First-principles data

Within r²SCAN, Cr₂C [P3̄m1] is found to have a nearest-neighbour Cr–C distance of 1.97 Å.
Within r²SCAN, Y₁₂ZrIn₃ [P4/mmm] is found to have a nearest-neighbour Y–In distance of 3.43 Å, a NN Y–Y separation of 3.44 Å and a nearest-neighbour Y–Zr distance of 3.45 Å.
Within r²SCAN, Mn₂Ga₂Ge [C2/m] is found to have a nearest-neighbour Mn–Ge distance of 2.48 Å and a nearest-neighbour Mn–Ga distance of 2.54 Å.
Pt3Al [Pm-3m] was studied in r²SCAN, where its nearest-neighbour Pt–Al distance equals 2.75 Å and its NN Pt–Pt separation equals 2.75 Å.
EuTl2Sn [Cmcm] was studied in r²SCAN, where its nearest-neighbour Tl–Sn distance equals 3.25 Å and its nearest-neighbour Eu–Tl distance equals 3.38 Å.
Within r2SCAN+rVV10, C₄H₁₄Br₄N₂Pd [P2₁/c] is found to have a nearest-neighbour N–H distance of 1.03 Å, a nearest-neighbour H–C distance of 1.09 Å, a nearest-neighbour H–Br distance of 2.35 Å and a nearest-neighbour Pd–Br distance of 2.48 Å.
Fr₂NaTbBr₆ [Fm3̄m] was studied in r2SCAN+rVV10, where its nearest-neighbour Tb–Br distance equals 2.78 Å, its nearest-neighbour Na–Br distance equals 2.86 Å and its nearest-neighbour Fr–Br distance equals 3.99 Å.
Ba₂TeS [Pmmn] was studied in r2SCAN+rVV10, where its nearest-neighbour Ba–S distance equals 3.18 Å and its nearest-neighbour Ba–Te distance equals 3.39 Å.
LaEuCuO₄ [I4mm] was studied in r2SCAN+U, where its nearest-neighbour Cu–O distance equals 1.97 Å, its nearest-neighbour Eu–O distance equals 2.32 Å and its nearest-neighbour La–O distance equals 2.35 Å.
YFeB₁₄ [Imma] was studied in r²SCAN, where its NN B–B separation equals 1.73 Å, its nearest-neighbour Fe–B distance equals 2.13 Å and its nearest-neighbour Y–B distance equals 2.48 Å.
Within r²SCAN, YZn11Ge [C2/m] is found to have a NN Zn–Zn separation of 2.50 Å, a nearest-neighbour Zn–Ge distance of 2.62 Å and a nearest-neighbour Y–Zn distance of 3.13 Å.
Within r2SCAN+U, La2NiRhO6 [C2/m] is found to have a nearest-neighbour Rh–O distance of 1.97 Å, a nearest-neighbour Ni–O distance of 2.03 Å and a nearest-neighbour La–O distance of 2.35 Å.
Within r2SCAN+rVV10, K₂CaCl₆ [C2/m] is found to have a NN Cl–Cl separation of 2.10 Å, a nearest-neighbour Ca–Cl distance of 2.69 Å and a nearest-neighbour K–Cl distance of 3.02 Å.
C₆H₁₂Cl₂MnN₄O₂ [P2₁/c] was studied in r2SCAN+rVV10, where its nearest-neighbour O–H distance equals 0.98 Å, its nearest-neighbour N–H distance equals 1.02 Å, its nearest-neighbour C–H distance equals 1.08 Å, its nearest-neighbour C–N distance equals 1.32 Å, its nearest-neighbour H–Cl distance equals 2.16 Å and its nearest-neighbour Mn–N distance equals 2.19 Å.
Cs₃NdSm₂Te₆ [C2/m] was studied in r2SCAN+rVV10, where its nearest-neighbour Sm–Te distance equals 3.16 Å, its nearest-neighbour Nd–Te distance equals 3.19 Å and its nearest-neighbour Cs–Te distance equals 3.77 Å.
V₆RhIr [Pm3̄] was studied in r²SCAN, where its NN V–V separation equals 2.38 Å, its nearest-neighbour V–Ir distance equals 2.66 Å and its nearest-neighbour V–Rh distance equals 2.66 Å.
Within r²SCAN, Mg₈NiAg₂ [C2/m] is found to have a nearest-neighbour Mg–Ni distance of 2.58 Å and a nearest-neighbour Mg–Ag distance of 2.81 Å.
C₂₃H₁₄O₃ [P1̄] was studied in r2SCAN+rVV10, where its nearest-neighbour C–H distance equals 1.08 Å, its nearest-neighbour C–O distance equals 1.22 Å and its NN C–C separation equals 1.35 Å.
Within r²SCAN, Ba₂Co₂P₂N [C2/m] is found to have a nearest-neighbour Co–N distance of 1.79 Å, a nearest-neighbour Co–P distance of 2.23 Å and a nearest-neighbour Ba–N distance of 2.84 Å.
Within r2SCAN+U, BaCaNiF₆ [P3̄1c] is found to have a nearest-neighbour Ni–F distance of 2.02 Å, a nearest-neighbour Ca–F distance of 2.24 Å and a nearest-neighbour Ba–F distance of 2.61 Å.
Within r²SCAN, Ag₆PbCl₈ [R3̄] is found to have a nearest-neighbour Ag–Cl distance of 2.55 Å and a nearest-neighbour Pb–Cl distance of 3.05 Å.
Within r²SCAN, Mo₃MnB₄ [Pm] is found to have a NN B–B separation of 1.83 Å, a nearest-neighbour Mn–B distance of 2.27 Å and a nearest-neighbour Mo–B distance of 2.29 Å.
Ti₄GaAl₅ [P4/m] was studied in r²SCAN, where its nearest-neighbour Ti–Ga distance equals 2.66 Å and its NN Al–Al separation equals 2.68 Å.
Nb₆FeNi [I4/mmm] was studied in r²SCAN, where its nearest-neighbour Nb–Fe distance equals 2.73 Å, its nearest-neighbour Nb–Ni distance equals 2.73 Å and its NN Nb–Nb separation equals 2.80 Å.
Within r²SCAN, LiPmSe₂ [R3̄m] is found to have a nearest-neighbour Li–Se distance of 2.88 Å and a nearest-neighbour Pm–Se distance of 2.93 Å.
BaAuGe₂ [Cmcm] was studied in r²SCAN, where its nearest-neighbour Au–Ge distance equals 2.61 Å, its NN Ge–Ge separation equals 2.61 Å and its nearest-neighbour Ba–Ge distance equals 3.42 Å.
Within r²SCAN, BaNiSc₂S₄ [Cmcm] is found to have a nearest-neighbour Ni–S distance of 2.24 Å, a nearest-neighbour Sc–S distance of 2.52 Å and a nearest-neighbour Ba–S distance of 3.00 Å.
Within r²SCAN, pyrostilpnite Ag₃SbS₃ is found to have a nearest-neighbour Ag–S distance of 2.43 Å and a nearest-neighbour Sb–S distance of 2.45 Å.
CuSi [Immm] was studied in r²SCAN, where its NN Si–Si separation equals 2.40 Å and its nearest-neighbour Cu–Si distance equals 2.43 Å.
Within r²SCAN, Cs₄Pu₃O₁₀ [Amm2] is found to have a nearest-neighbour Pu–O distance of 1.86 Å and a nearest-neighbour Cs–O distance of 3.07 Å.
Within r²SCAN, MgPd4 [I4/m] is found to have a nearest-neighbour Mg–Pd distance of 2.76 Å.
Within r²SCAN, Ba₈SrAu₅ [C2/m] is found to have a nearest-neighbour Ba–Au distance of 3.26 Å and a nearest-neighbour Ba–Sr distance of 4.71 Å.